Computed values

r2SCAN gives a Si vacancy near the interface of SiO2 on 4H-SiC(11-20) (in 4H-SiC, 5.3 Å from interface 2, site coordinated by 4 C) (remark: one site in one model; the defect moves or rebonds away from this site; the same calculation in HSE06 missed its lab check) a +2/+1 trap level above the valence band edge of 4H-SiC of 0.89 eV, a +1/0 trap level above the valence band edge of 4H-SiC of 1.51 eV and a 0/-1 trap level above the valence band edge of 4H-SiC of 1.20 eV.